PBEsol run on orthorhombic Sc₅HfZn₆ (Cmmm, #65), (010) facet, 7.0 Å slab finished: E_surf = 1.47 J m⁻²
PBEsol run on alpha-Ta, (001) facet, 11.5 Å slab finished: computed energy band gap = 0.00 eV; vs observed: bulk Ta (Im-3m): band gap 0 eV (a metal, no gap)